{"compound": "pristine Cu(111)", "system": "reaction [C2H3O2]* + MoCl5 → Cl* + [C2H3O2]MoCl4* at a full inhibitor layer of acetic acid (bound by AcOH → C2H3O2* + ½ H2; 6.7 per nm²), 1.48 nm² cell", "method": "rev-vdW-DF2//r²SCAN+rVV10", "remark": "not checked against measurements; a higher saddle may lie on the way; an unconfirmed saddle; the adsorbed precursor is ionized, so this holds only at about one per cell", "activation barrier (from the adsorbed state) [eV]": 1.25}
{"compound": "gaseous SiF3(NEtMe)", "system": "name: (ethylmethylamino)trifluorosilane", "method": "r²SCAN-D4//ωB97X-D3(BJ)", "remark": "not checked against measurements", "vertical ionization energy [eV]": 9.09, "adiabatic ionization energy [eV]": 8.51}
{"compound": "In-Ga-Zn oxide (amorphous, 2:1:2 metal atomic ratio)", "system": "O atom (bonded to 2 In and 1 Zn; to 2 In and 2 Zn without the defect; 3.66 Å from the defect) at interstitial H (charge +1; as a hydroxyl; nearest metals In at 2.5 Å, Zn at 2.7 Å, In at 2.8 Å, Ga at 2.9 Å and In at 3.1 Å)", "method": "DFT-r2SCAN", "remark": "such values missed their lab check; a learned potential made the glass", "quadrupole coupling C_Q of ¹⁷O [MHz]": 4.87, "field-gradient asymmetry η": 0.34}
{"compound": "Zn + Os system (two neutral atoms in free space)", "system": "lowest electronic state found, head-on collision, by centre-of-mass energy", "method": "scalar-relativistic LDA", "remark": "not checked against measurements", "distance of closest approach (at 300 eV) [Å]": 0.875, "distance of closest approach (at 1000 eV) [Å]": 0.657, "distance of closest approach (at 3000 eV) [Å]": 0.4843}
{"compound": "Si", "system": "complex of O at an interstitial site and S on a lattice site, charge +1, spin 1/2, about C1 symmetry, nucleus: Si with 4 Si at 2.35 to 2.36 Å, 3.64 Å from the atom with the most spin", "method": "DD-PBE0 on HSE06 geometries", "remark": "the isotropic part lacks core polarization", "isotropic ²⁹Si hyperfine coupling a [MHz]": -30.9, "axial ²⁹Si hyperfine coupling b (A∥ = a + 2b) [MHz]": -2.49}
{"compound": "amorphous indium gallium oxide with an atomic In:Ga ratio of 1:5", "system": "Ga atom (bonded to 4 O; 3.54 Å from the defect) at an O vacancy holding two H (charge +2; as one H on metal and a hydroxyl; the missing O was bonded to 3 Ga; nearest metals Ga at 2.0 Å, Ga at 2.2 Å, Ga at 2.6 Å, Ga at 3.2 Å and Ga at 3.4 Å)", "method": "HSE06 on r²SCAN geometries", "remark": "such values missed their lab check; a learned potential made the glass", "quadrupole coupling C_Q of ⁷¹Ga [MHz]": 14.6}
{"compound": "aqueous cleavage of the Si-O bond of SiF2-O in the ring SiF2O(SiH2O) (a cluster model of strained SiO2) by F⁻", "system": "3 further explicit waters, etchant at 1 mol/L, associative path", "method": "ωB97M-V/C-PCM//B3LYP-D4", "remark": "this method missed its lab check", "Gibbs energy of the reactant complex relative to the separated reactants (25 °C) [kJ/mol]": 43.8, "Gibbs energy of the intermediate relative to the separated reactants (adduct, 25 °C) [kJ/mol]": -75.8, "Gibbs energy of the second transition state relative to the separated reactants (Si-O breaks, 25 °C) [kJ/mol]": -59.7, "Gibbs energy of the product complex relative to the separated reactants (25 °C) [kJ/mol]": -145.6}
{"compound": "GaN", "system": "Ti at an interstitial site, in its lowest form at each charge", "method": "DFT-r2SCAN", "remark": "not checked against measurements", "transition level above valence band (+3/+2) [eV]": 1.40, "pressure coefficient of the transition level's height above the valence band (+3/+2) [meV/GPa]": -13, "pressure coefficient of the transition level's depth below the conduction band (+3/+2) [meV/GPa]": 48}